crystal, symmetry, observed, method, result
orthorhombic TiV2O6, "Pnnm, No. 58", -, r²SCAN+U, theoretical Eg^dir 1.15 eV
tetragonal Na2BaSnTe4, "I-42m, No. 121", -, HSE06, theoretical Eg^dir 1.64 eV
triclinic CoWO3(BO3), "P1, No. 1", -, r²SCAN+U, theoretical Eg^dir 0.74 eV
orthorhombic BaZnSnSe4, "Ama2, No. 40", -, r²SCAN, theoretical Eg^dir 2.05 eV
monoclinic Ca4NiO5, "C2/m, No. 12", -, r²SCAN+U, theoretical Eg^dir 3.83 eV
tetragonal GeSe3, "P4_3, No. 78", -, r²SCAN+rVV10, theoretical Eg^dir 2.07 eV
Hf2GeN4, Pnma, -, HSE06, theoretical Eg^dir 2.97 eV; volumetric mass density 9.25 g/cm3
HBO2, Pca21, -, r²SCAN, theoretical Eg^dir 8.01 eV
Ba2Tc3O8, Cmmm, -, PBE0, theoretical Eg^dir 2.92 eV; volumetric mass density 7.10 g/cm3; energy relative to the most stable decomposition products 66 meV/atom
hexagonal CrN, "P6_3/mmc, No. 194", -, HSE06, theoretical Eg^dir 2.46 eV
BaCu2Te2, I4/mmm, -, HSE06, theoretical Eg^dir 0.77 eV; theoretical Eg^SOC 0.59 eV
monoclinic Au2RuMoO6, "C2, No. 5", -, r²SCAN, theoretical Eg^dir 0.35 eV
spinel CdCr2S4, Fd-3m, -, HSE06, theoretical Eg^dir 2.14 eV
orthorhombic InI, "Cmcm, No. 63", density 5.32 g/cm³, HSEsol, theoretical Eg^dir 1.48 eV; volumetric mass density 5.69 g/cm3; energy relative to the most stable decomposition products -56 meV/atom
tetragonal In3GaSb4, "I-42m, No. 121", -, r²SCAN+rVV10, theoretical Eg^dir 0.16 eV
orthorhombic ZnPt3O4, "Cmmm, No. 65", -, HSE06, theoretical Eg^dir 0.86 eV